{"formula": "ZnGa₂SiO₆", "sg": "P-6m2", "case": "at 8 GPa", "xc": "HSE06 hybrid DFT", "calculated lowest direct band-gap energy E_dir [eV]": 0.384}
{"formula": "Sb4TeSe3Cl4", "sg": "P3m1", "xc": "HSE06+D3", "calculated lowest direct band-gap energy E_dir [eV]": 1.663, "harmonic average of the effective mass of holes over crystal directions [m0]": 1.087}
{"formula": "PbMgLa₂O₅", "sg": "Immm", "case": "on the lattice of BaMgLa2O5", "xc": "DD-r²SCANH", "calculated lowest direct band-gap energy E_dir [eV]": 3.509}
{"formula": "Al2S3", "sg": "Cm", "case": "on the lattice of Ga2S3", "xc": "DFT (PBEsol)", "calculated lowest direct band-gap energy E_dir [eV]": 1.748, "experimental value": "unstrained Al2S3 (P61): band gap 4.1 eV"}
{"formula": "RuAg₂O₂F₄", "sg": "C2/m", "case": "-3% biaxial strain in the (010) plane", "xc": "HSE06 hybrid DFT", "calculated lowest direct band-gap energy E_dir [eV]": 2.143}
{"formula": "HfZr₂Pt₄Bi₄", "sg": "I-42m", "case": "on the lattice of HfZr2Pt4Sb4", "xc": "HSEsol", "calculated lowest direct band-gap energy E_dir [eV]": 1.411}
{"formula": "ordered GeSe₀.₅Te₀.₅", "case": "free-standing 2D crystal, +1.5% biaxial strain in its plane", "xc": "HSE06 hybrid DFT", "calculated lowest direct band-gap energy E_dir [eV]": 1.451, "strain energy Es [meV atom⁻¹]": 2.610, "average in-plane stress σ2D (+ tensile, − compressive) [N/m]": 0.674}
{"formula": "Al₈PAs₅Sb₂", "sg": "R3m", "case": "-1% biaxial strain in the (11-20) plane", "xc": "SCAN+rVV10", "calculated lowest direct band-gap energy E_dir [eV]": 0.996}